## Si/Sn co-substituted Pca2₁ ZrO2 (Si on 3.12% of cation sites, Sn on 3.12% of cation sites), fully relaxed, one Zr30SiSnO64 SQS, uniform shift-across (SA) switching path through Pbcm, O passing through the cation planes
LDA results
remark: not checked against measurements
ΔEsw (switching barrier): 137.0 meV per formula unit
E_reversed − E_initial (dopants fixed in place): 3.5 meV per formula unit
spontaneous polarization Ps (half the switched charge along c): 78.3 μC cm⁻²

## diffusion of the interstitial B along the Σ11 (113)[1-10] symmetric tilt grain boundary in fluorite NiSi2
r²SCAN results
remark: not checked against measurements; some host atoms leave their sites in the lowest form
migration barrier along [33-2]: 2.36 eV